First-principles data

When I⁻ production by DEA to gas-phase CBrI3 with CBrI2 as the neutral fragment is calculated with r²SCAN-D4//ωB97X-D3(BJ) (remark: not checked against measurements), the reaction threshold energy from thermochemistry at 0 K is -1.64 eV.

When the gas-phase dissociative ionization e⁻ + SnMe3(CH2tBu) → SnMe3 + CH2tBu⁺ (rearranged) + 2 e⁻ is calculated with ωB97M-V//ωB97X-D3(BJ) (remark: not checked against measurements), the reaction threshold energy from thermochemistry at 0 K is 9.28 eV.

We ran r²SCAN-D4//ωB97X-D3(BJ) on the reaction SbO2Cl(g) + e⁻ → SbOCl⁺(g) + O(g) + 2e⁻ (remark: not checked against measurements) and found that its reaction threshold energy from thermochemistry at 0 K is 12.22 eV.

We ran PBE0-D3(BJ)//ωB97X-D3(BJ) on the gas-phase dissociative ionization e⁻ + H2NO → NH2 + O⁺ + 2 e⁻ (remark: not checked against measurements) and found that its reaction threshold energy from thermochemistry at 0 K is 17.79 eV.

We ran B2GP-PLYP-D3(BJ)//ωB97X-D3(BJ) on formation of the AsH3⁺ fragment ion via e⁻ + In(AsH3) → In + AsH3⁺ + 2e⁻ in the gas phase (remark: not checked against measurements) and found that its reaction threshold energy from thermochemistry at 0 K is 9.76 eV.

When the gas-phase dissociative electron attachment e⁻ + GeH3(CF3) → GeH3⁻ + CF3 is calculated with r²SCAN-D4//ωB97X-D3(BJ) (remark: not checked against measurements), the reaction threshold energy from thermochemistry at 0 K is 1.44 eV.

When the gas-phase dissociative ionization e⁻ + SbH2(NMe2) → SbH(NMe2)⁺ + H + 2 e⁻ is calculated with B2GP-PLYP-D3(BJ)//ωB97X-D3(BJ) (remark: not checked against measurements), the reaction threshold energy from thermochemistry at 0 K is 9.19 eV.

When the gas-phase dissociative electron attachment e⁻ + AlEtCl2 → AlEtCl + Cl⁻ is calculated with r²SCAN-D4//ωB97X-D3(BJ) (remark: not checked against measurements), the reaction threshold energy from thermochemistry at 0 K is 1.45 eV.